Calculated properties

Task: estimate the r²SCAN result for the (011) surface of MnP-type PdSi in Pnma (remark: on (011), next to Si).
Answer: r2SCAN final-state (FS) energy of H2S split into neighbouring adsorbates -1.94 eV

Q: What does r²SCAN give for hexagonal Co3Ni(0001) surface in P63/mmc (remark: on (0001), next to Co and Ni)?
A: The r2SCAN final-state (FS) energy of H2S split into neighbouring adsorbates is -2.18 eV.